Formula; System; Functional; Remark; Result
amorphous SiO₂ with an amorphous HfO₂ overlayer; "interstitial H (charge -1; 1.8 Å into the amorphous SiO2 from the interface; nearest its centre are H at 0.0 Å, Hf at 1.8 Å and O at 2.6 Å) in a stack"; PBEsol on HSE06 geometries; "atoms' shifts narrowly missed their lab check; one small model of the interface"; "Hf 4f ΔBE due to the defect (initial state, single atom, r = 1.8 Å from the defect centre) -0.83 eV; defect-induced O 1s core-level binding energy shift (initial-state approximation, single atom at 2.6 Å from the defect centre, 3rd highest in value of 3 groups there) -0.66 eV; mean defect-induced initial-state ΔEB(O 1s) over 2 atoms 2.6 Å from the defect's centre (2nd highest of 3 groups there) -0.28 eV; defect-induced O 1s core-level binding energy shift (initial-state approximation, single atom at 2.6 Å from the defect centre, highest-valued of 3 groups there) -0.09 eV; Si 2p ΔBE due to the defect (initial state, single atom, r = 2.8 Å from the defect centre) -0.11 eV; O 1s ΔBE due to the defect (initial state, single atom, r = 3.1 Å from the defect centre) -0.34 eV"
amorphous InGa₃Zn₂O₈ with an amorphous HfO₂ overlayer; "Ga vacancy with added H (charge +1; spin moment 1 μB; 1.4 Å into the amorphous InGa3Zn2O8 from the interface; nearest its centre are In at 0.9 Å, O at 1.3 Å and H at 1.9 Å) in a stack"; PBEsol on HSE06 geometries; "atoms' shifts narrowly missed their lab check; one small model of the interface; includes a wider rearrangement of the stack; atoms move off their sites; the passivant doesn't stay bonded at the defect"; "Hf 4f ΔBE due to the defect (initial state, single atom, r = 2.5 Å from the defect centre) 0.23 eV; initial-state O 1s BE shift due to the defect for the atom with the lower of 2 distinct values 3.0 Å from its center -0.58 eV; initial-state O 1s core-level shift (CLS) in binding energy due to the defect for a single atom at 3.0 Å from its centre (higher in value of 2 inequivalent sites there) 3.43 eV; Zn 2p ΔBE due to the defect (initial state, single atom, r = 3.0 Å from the defect centre) 0.08 eV; Ga 2p ΔBE due to the defect (initial state, single atom, r = 3.3 Å from the defect centre) -0.26 eV; initial-state Zn 2p BE shift due to the defect for the atom with the lower of 2 distinct values 3.4 Å from its center -0.65 eV"